Calculated properties

derived from the Boltzmann equation for a metal (on r2SCAN's electron-phonon coupling, with PBEsol's spin-orbit correction) predicts that monoclinic In5Te6 [C2/m, no. 12] has an electron–phonon resistivity ρ_e-ph at 300 K times mass density of 258.2 μΩ cm g/cm³.